Simulation summary

With HSE06-D3(BJ)//r²SCAN+rVV10, we obtain for the reaction N-H* + N-Ti(NMe2)3* → (N)2Ti(NMe2)2* + HNMe2 (later ligand exchange; following N-H* + Ti(NMe2)4 → N-Ti(NMe2)3* + HNMe2; the grafted Ti is bonded to one NH of the surface) on β-Si3N4(0001) with 6.0 NH2 and 6.0 NH per nm² (1.50 nm² cell) (remark: r2SCAN+rVV10 missed its lab check on barriers; may be largely strain) an energy barrier of 1.24 eV and a reverse barrier from the adsorbed products of 1.03 eV.
Calculations on the reaction O-Sc(C5H5)2* + O3 → O-Sc(C5H5)(C5H5O3)* (oxidant's insertion; following O-H* + ScCp3 → O-Sc(C5H5)2* + CpH; the grafted Sc is bonded to one O and one OH of the surface) on α-cristobalite SiO2(101) with 4.9 single silanols per nm² (1.63 nm² cell) with r²SCAN+rVV10 (remark: not checked against measurements; one determinant describes ozone poorly) yield a ΔE‡ (from the adsorbed state) of 0.21 eV, a transition state energy with respect to the isolated reactants of -0.44 eV and a reverse barrier of 0.80 eV.
With rev-vdW-DF2//r²SCAN+rVV10, we obtain for the reaction MeOH → OMe* + H* (dissociative adsorption) on bare Ge(100), with buckled dimers (p(2×2)) (1.28 nm² cell) (remark: r2SCAN+rVV10 missed its lab check on barriers) a ΔE‡ (from the adsorbed state) of 0.78 eV, a transition state energy with respect to the isolated reactants of 0.10 eV and a reverse barrier of 1.02 eV.
Calculations on the ligand transfer F* + BCl3 → Cl* + BFCl2, which hands Cl to a top Ga atom (originally bonded to 3 F and 2 O) on fluorinated β-Ga2O3(010) with 11.6 F/nm² (1.37 nm^2 surface supercell) with r²SCAN+rVV10 (remark: this method missed its lab check on barriers; no saddle was found; the ligand ends on another atom; the surface is metastable, as it has a lower form) yield a barrier height measured from the adsorbed state of 0.63 eV.
With HSE06-D3(BJ)//r²SCAN+rVV10, we obtain for the etch step *HfF4 + HCl(g) → *HfF4-Cl + H (on 1 O), where Cl is shared with Hf (HCl splitting its H-Cl bond) on amorphous HfO2 with 6.7 F/nm² (seven-coordinate hafnium site, initial bond distances 1.96, 2.03, 2.03 Å to oxygen and 2.16, 2.18, 2.25, 2.43 Å to fluorine, 1.19 nm² cell) (remark: not checked against measurements; a barrierless path may exist; a higher saddle may lie on the way; one patch of a glass that a learned potential made; one site of one small amorphous model; the saddle covers only a later part of the step; the saddle may be that of another motion; the surface is metastable, as it has a lower form) an activation barrier relative to the initial state of 0.38 eV and a TS energy relative to separated reactants of -0.73 eV.
With r²SCAN+rVV10, we obtain for the reaction SiCl4(g) + H* → SiCl3* + HCl(g) (exchange with a surface group; the two bonds swap partners) at a surface Si atom on hydrogen-terminated Si(001)-2×1 surface (periodic surface cell, 2.36 nm²) (remark: not checked against measurements) a ΔE‡ (from the adsorbed state) of 2.03 eV, a transition state energy with respect to the isolated reactants of 1.73 eV, a reverse barrier from the adsorbed products of 1.44 eV and an overall energy barrier including desorption (largest rise from any state to a later one) of 2.03 eV.